{"formula": "bare Al(111)", "case": "ordered monolayer of the phosphonic acid C11H26NO3P (R-PO(OH)2 → RPO3H* + ½ H2, R = 11-aminoundecyl), 3.63 molecules per nm², 1 per cell", "xc": "BEEF-vdW on rev-vdW-DF2 geometries", "remark": "not checked against measurements", "φ (uncoated substrate) [eV]": 4.29}